DFT results

According to r²SCAN on HSE06 geometries, Ca on Al's site next to Ge on Al's site in wurtzite AlN in P63mc (charge +1, spin 1/2, about C1 symmetry, nucleus: N with 4 Al at 1.86 to 1.91 Å, 2.79 Å from the atom with the most spin) (remark: in a test radical the isotropic part was over 25% off the all-electron value) has a ¹⁴N isotropic hyperfine coupling constant of 4.66 MHz and a ¹⁴N anisotropic hyperfine constant b (A∥ = a + 2b) of 3.53 MHz. According to HSE06, a substitutional Mg impurity at the B site adjacent to a substitutional Si impurity at the B site in hexagonal boron nitride (at the measured lattice, charge +1, spin 1/2, about C1 symmetry, nucleus: N with 3 B at 1.43 to 1.45 Å, 2.39 Å from the atom with the most spin) has a ¹⁴N isotropic hyperfine coupling constant of 8.50 MHz, a ¹⁴N anisotropic hyperfine constant b (A∥ = a + 2b) of 2.68 MHz, a CQ(¹⁴N) of 0.22 MHz, a ηQ of 0.75, a local spin population from Voronoi analysis of 0.043 electrons and a s-projected spin magnetization within the atom's PAW sphere of 0.004 electrons. According to DD-PBE0 on HSE06 geometries, a substitutional Ca impurity at the Ga site adjacent to a substitutional Cd impurity at the Ga site in wurtzite gallium(III) nitride in P6_3mc (charge -1, spin 1/2, about Cs symmetry, nucleus: N with 4 Ga at 1.93 to 1.96 Å, 2.91 Å from the atom with the most spin, mean of 2 alike) has a ¹⁴N isotropic hyperfine coupling constant of 2.32 MHz, a ¹⁴N anisotropic hyperfine constant b (A∥ = a + 2b) of 2.25 MHz, a CQ(¹⁴N) of 0.30 MHz and a local spin population from Voronoi analysis of 0.038 electrons. According to r²SCAN on HSE06 geometries, a substitutional Al impurity at the Si site adjacent to N on the O site in sinoite (disilicon dinitride oxide) (charge 0, spin 1, about C1 symmetry, nucleus: N with 3 Si at 1.70 to 1.74 Å, 2.73 Å from the atom with the most spin) (remark: in a test radical the isotropic part was over 25% off the all-electron value) has a ¹⁴N isotropic hyperfine coupling constant of 4.32 MHz and a ¹⁴N anisotropic hyperfine constant b (A∥ = a + 2b) of 2.24 MHz. According to HSE06, a substitutional B impurity at the Si site adjacent to a substitutional Mg impurity at the Si site in β-silicon nitride in P6_3/m (charge 0, spin 1/2, about C1 symmetry, nucleus: N with 1 N at 1.44 Å and 3 Si at 1.88 to 2.03 Å, 1.44 Å from the atom with the most spin) has a ¹⁴N isotropic hyperfine coupling constant of -2.76 MHz, a ¹⁴N anisotropic hyperfine constant b (A∥ = a + 2b) of 3.35 MHz, a CQ(¹⁴N) of 3.93 MHz, a ηQ of 0.27, a local spin population from Voronoi analysis of 0.051 electrons and a s-projected spin magnetization within the atom's PAW sphere of -0.001 electrons. According to DD-PBE0 on HSE06 geometries, a substitutional N impurity at the O site adjacent to a substitutional Sc impurity at the Hf site in ferroelectric orthorhombic hafnium dioxide (charge +3, spin 1/2, on the O site with 3 Hf at a mean 2.10 Å, about C1 symmetry, nucleus: N with 2 O at 1.34 to 1.35 Å, 1 Sc at 2.29 Å and 1 Hf at 2.30 Å, part of the defect and with the most spin) (remark: the electron may be partly the host's own) has a ¹⁴N isotropic hyperfine coupling constant of 30.3 MHz, a ¹⁴N anisotropic hyperfine constant b (A∥ = a + 2b) of 34.5 MHz, a CQ(¹⁴N) of 4.62 MHz and a local spin population from Voronoi analysis of 0.563 electrons.